Calculated properties

bare W(110), reaction C9H13O3Si* + H2O → SiPh(OMe)3 + OH* at a full inhibitor layer of trimethoxy(phenyl)silane (bound by SiPh(OMe)3 → SiC9H13O3* + ½ H2; 1.3 per nm²), 1.48 nm² cell, gas at 10 Pa / transition-state theory on r²SCAN+rVV10 (remark: this method missed its lab check on layers' densities and losses; some of the layer's molecules broke further as it was packed) / E_A (Arrhenius) for volatile product desorption at 250 °C 3.73 eV / log₁₀ of the Arrhenius prefactor for desorption of the gaseous reaction product, in s⁻¹, at 250 °C 22.4 / common logarithm of k_des in s⁻¹ for the volatile product at 250 °C -13.5
amino-functionalized HfO₂(001) (monoclinic phase, μ-NH₂ coverage 3.8/nm², μ-OH coverage 3.8/nm²), reaction O-H* + Ru(EtCp)2 → O-Ru(EtCp)* + EtCpH (Ru(EtCp)2 = bis(ethylcyclopentadienyl)ruthenium), 1.06 nm² cell, gas at 10 Pa / transition-state theory on optB88-vdW//r²SCAN+rVV10 (remark: not checked against measurements; the slab has a lower form) / E_A (Arrhenius) for volatile product desorption at 250 °C 0.86 eV / common logarithm of k_des in s⁻¹ for the volatile product at 250 °C 10.3
TiN(111), with a full layer of O in the places of the next N, and H on one O in three, reaction O-H* + Hf(MeCp)2Me(OMe) → O-Hf(MeCp)2(OMe)* + CH4 (Hf(MeCp)2Me(OMe) = methoxo(methyl)bis(methylcyclopentadienyl)hafnium), 1.62 nm² cell, gas at 10 Pa / transition-state theory on rev-vdW-DF2//r²SCAN+rVV10 (remark: not checked against measurements) / E_A (Arrhenius) for volatile product desorption at 250 °C 0.10 eV / common logarithm of k_des in s⁻¹ for the volatile product at 250 °C 12.1
a-MoO₃ surface (4.1 OH nm⁻²) representing the native oxide of molybdenum, reaction [C2H5O]* + HfCl4 → Cl* + [C2H5O]HfCl3 at a full inhibitor layer of ethanol (bound by EtOH + OH* → C2H5O* + H2O; 3.4 per nm²), less one molecule per cell,, 1.46 nm² cell, gas at 10 Pa / transition-state theory on HSE06-D3(BJ)//r²SCAN+rVV10 (remark: not checked against measurements; in the adsorbed product the ligand only bridges to the surface; one patch of a glass that a learned potential made; other bonds change too; with estimated vibrations) / E_A (Arrhenius) for volatile product desorption at 250 °C 1.54 eV / common logarithm of k_des in s⁻¹ for the volatile product at 250 °C 4.8
dried amorphous SiO₂ with 1.4 × 10¹⁴ free OH/cm² and strained, exposed surface Si, reaction Mo(PhEt)2 → Mo(PhEt)* + PhEt (with further changes of bonds; Mo(PhEt)2 = bis(ethylbenzene)molybdenum), 1.45 nm² cell, gas at 10 Pa / transition-state theory on HSE06-D3(BJ)//r²SCAN+rVV10 (remark: not checked against measurements; one patch of a glass that a learned potential made; other bonds change too; the slab has a lower form) / E_A (Arrhenius) for volatile product desorption at 250 °C 0.67 eV / common logarithm of k_des in s⁻¹ for the volatile product at 250 °C 11.7
bare Cu(111), reaction [C6H6N]* + HfCp2Me2 → Me* + [C6H6N]Hf(C5H5)2Me (HfCp2Me2 = bis(cyclopentadienyl)dimethylhafnium) at a full inhibitor layer of aniline (bound by aniline → C6H6N* + ½ H2; 5.4 per nm²), 1.48 nm² cell, gas at 10 Pa / transition-state theory on optB88-vdW//r²SCAN+rVV10 (remark: not checked against measurements; a surface atom is drawn up, over an unknown barrier; with estimated vibrations) / E_A (Arrhenius) for volatile product desorption at 250 °C 1.64 eV / common logarithm of k_des in s⁻¹ for the volatile product at 250 °C 3.1
amorphous Si₃N₄ with 4.3 NH₂ and 4.3 NH per 100 Å² of surface, reaction N-H* + Mn(EtCp)2 → N-Mn(EtCp)* + EtCpH (Mn(EtCp)2 = bis(ethylcyclopentadienyl)manganese), 1.16 nm² cell, gas at 10 Pa / transition-state theory on ωB97M-V//r²SCAN+rVV10 (remark: not checked against measurements; includes a change of spin, on which the methods differ by about 1 eV; its edge-sharing tetrahedra may be unusually reactive; one patch of a glass that a learned potential made; the slab has a lower form) / E_A (Arrhenius) for volatile product desorption at 250 °C 0.77 eV
hydroxylated m-ZrO₂(1̄11) with 4.5 bridging OH/nm², reaction [C2H5O]* + MoCl5 → Cl* + [C2H5O]MoCl4 at a full inhibitor layer of ethanol (bound by EtOH + OH* → C2H5O* + H2O; 4.5 per nm²), 1.33 nm² cell, gas at 10 Pa / transition-state theory on r²SCAN+rVV10 (remark: not checked against measurements; in the adsorbed product the ligand only bridges to the surface; with estimated vibrations) / E_A (Arrhenius) for volatile product desorption at 400 °C 1.31 eV / log₁₀ of the Arrhenius prefactor for desorption of the gaseous reaction product, in s⁻¹, at 400 °C 19.3 / common logarithm of k_des in s⁻¹ for the volatile product at 400 °C 9.5
a-WO₃ surface (4.1 OH nm⁻²) representing the native oxide of tungsten, reaction O-H* + Mo(NMe2)4 → O-Mo(NMe2)3* + HNMe2 (Mo(NMe2)4 = tetrakis(dimethylamido)molybdenum), 1.46 nm² cell, gas at 10 Pa / transition-state theory on HSE06-D3(BJ)//r²SCAN+rVV10 (remark: not checked against measurements; its electronic state is in doubt; one patch of a glass that a learned potential made) / E_A (Arrhenius) for volatile product desorption at 250 °C 0.72 eV / common logarithm of k_des in s⁻¹ for the volatile product at 250 °C 11.6
clean (110) surface of molybdenum, reaction [C2H5S]* + Mo(CO)6 → [C2H5S]Mo(CO)5* + CO at a full inhibitor layer of diethyl sulfide (bound by Et2S → C2H5S* + C2H5*; 2.6 per nm²), 1.54 nm² cell, gas at 10 Pa / transition-state theory on r²SCAN+rVV10 (remark: not checked against measurements; with estimated vibrations) / E_A (Arrhenius) for volatile product desorption at 250 °C 1.11 eV / log₁₀ of the Arrhenius prefactor for desorption of the gaseous reaction product, in s⁻¹, at 250 °C 19.0 / common logarithm of k_des in s⁻¹ for the volatile product at 250 °C 8.3
disordered RuO₂ layer on Ru(0001), with 3.8 OH per nm² (a model of ruthenium's native oxide), reaction [C4H9S]* + MoCl5 → Cl* + [C4H9S]MoCl4 at a full inhibitor layer of butanethiol (bound by BuSH + OH* → C4H9S* + H2O; 3.8 per nm²), 1.57 nm² cell, gas at 10 Pa / transition-state theory on r²SCAN+rVV10 (remark: not checked against measurements; its electronic state is in doubt; one patch of a glass that a learned potential made; with estimated vibrations) / E_A (Arrhenius) for volatile product desorption at 400 °C 1.59 eV / log₁₀ of the Arrhenius prefactor for desorption of the gaseous reaction product, in s⁻¹, at 400 °C 20.8 / common logarithm of k_des in s⁻¹ for the volatile product at 400 °C 8.9
wurtzite-type CoO(0001) surface with a bridging OH coverage of 5.7 nm⁻² (model of the native oxide of Co), reaction O-H* + HfCp2Me2 → O-Hf(C5H5)2Me* + CH4 (HfCp2Me2 = bis(cyclopentadienyl)dimethylhafnium), 1.40 nm² cell, gas at 10 Pa / transition-state theory on optB88-vdW//r²SCAN+rVV10 (remark: not checked against measurements; this method nearly closes the oxide's gap) / E_A (Arrhenius) for volatile product desorption at 250 °C 0.18 eV / common logarithm of k_des in s⁻¹ for the volatile product at 250 °C 12.6
hydroxylated wurtzite ZnO(0001), with 5.6 bridging OH per nm², reaction O-H* + Hf(NEtMe)4 → O-Hf(NEtMe)3* + HNEtMe (Hf(NEtMe)4 = tetrakis(ethylmethylamido)hafnium), 1.08 nm² cell, gas at 10 Pa / transition-state theory on r²SCAN+rVV10 (remark: not checked against measurements; other bonds change too; the polar slab has an unscreened field; with estimated vibrations) / E_A (Arrhenius) for volatile product desorption at 250 °C 0.54 eV / log₁₀ of the Arrhenius prefactor for desorption of the gaseous reaction product, in s⁻¹, at 250 °C 16.0 / common logarithm of k_des in s⁻¹ for the volatile product at 250 °C 10.8
clean (0001) surface of ruthenium, reaction C6H9* + H2O → BuCCH + OH* at a full inhibitor layer of 1-hexyne (bound by BuCCH → C6H9* + ½ H2; 6.3 per nm²), 1.57 nm² cell, gas at 10 Pa / transition-state theory on optB88-vdW//r²SCAN+rVV10 (remark: r2SCAN+rVV10 missed its lab check on layers' densities and losses; other bonds change too) / E_A (Arrhenius) for volatile product desorption at 250 °C 1.66 eV / common logarithm of k_des in s⁻¹ for the volatile product at 250 °C 4.1
a-Al₂O₃ slab with 7.2 surface OH per nm², reaction C8H11O3Si* + H2 → C8H12O3Si + H* at a full inhibitor layer of trimethoxy(phenyl)silane (bound by SiPh(OMe)3 + H* → SiC8H11O2* + CH4O; 1.8 per nm²), 1.11 nm² cell, gas at 10 Pa / transition-state theory on optB88-vdW//r²SCAN+rVV10 (remark: r2SCAN+rVV10 missed its lab check on layers' densities and losses; one patch of a glass that a learned potential made; other bonds change too; the slab has a lower form; with estimated vibrations) / E_A (Arrhenius) for volatile product desorption at 250 °C 1.87 eV / common logarithm of k_des in s⁻¹ for the volatile product at 250 °C 3.2